First-principles data

Calculations on the hydrogen–cadmium neutral-atom pair in isolation (lowest-lying state found, measured from the free-atom dissociation limit) with scalar-relativistic Hartree-Fock (remark: not checked against measurements) yield an interaction energy at a separation of 0.6 Å of 62.07 eV, an interaction energy at a separation of 0.7 Å of 36.71 eV, an interaction energy at a separation of 0.8 Å of 22.58 eV, an interaction energy at a separation of 0.9 Å of 14.10 eV, an interaction energy at a separation of 1 Å of 8.724 eV and an interaction energy at a separation of 1.1 Å of 5.210 eV.

With scalar-relativistic PBE0, we obtain for the beryllium–magnesium neutral-atom pair in isolation (lowest-lying state found, measured from the free-atom dissociation limit) (remark: not checked against measurements) an interaction energy at a separation of 0.6 Å of 101.7 eV, an interaction energy at a separation of 0.7 Å of 62.55 eV, an interaction energy at a separation of 0.8 Å of 40.78 eV, an interaction energy at a separation of 0.9 Å of 28.19 eV, an interaction energy at a separation of 1 Å of 20.52 eV and an interaction energy at a separation of 1.1 Å of 15.52 eV.

With scalar-relativistic MP2, we obtain for the palladium–bismuth neutral-atom pair in isolation (lowest-lying state found, measured from the free-atom dissociation limit) (remark: not checked against measurements; lacks spin-orbit coupling, which matters here) an interaction energy at a separation of 2 Å of 0.996 eV, an interaction energy at a separation of 2.2 Å of -0.826 eV and an interaction energy at a separation of 2.4 Å of -1.478 eV.

With scalar-relativistic ωB97M-V, we obtain for the sodium–yttrium neutral-atom pair in isolation (lowest-lying state found, measured from the free-atom dissociation limit) (remark: not checked against measurements) an interaction energy at a separation of 0.2 Å of 8176.0 eV, an interaction energy at a separation of 0.25 Å of 5110.6 eV, an interaction energy at a separation of 0.3 Å of 3337.9 eV, an interaction energy at a separation of 0.35 Å of 2276.6 eV, an interaction energy at a separation of 0.4 Å of 1618.5 eV and an interaction energy at a separation of 0.45 Å of 1191.8 eV.